With r2SCAN, we obtain for In4GaN5 (Cmc21) a compression modulus of 149 GPa.

Calculations on LiAlCr₄O₈ (No. 216) with r2SCAN+U yield a ΔHf of -2.57 eV atom⁻¹.

With r2SCAN+rVV10, we obtain for CdInSeI (R3m) a ΔHf of -0.52 eV atom⁻¹.

With HSE06, we obtain for V4S7 (P-3) a computed bandgap energy of 0.69 eV.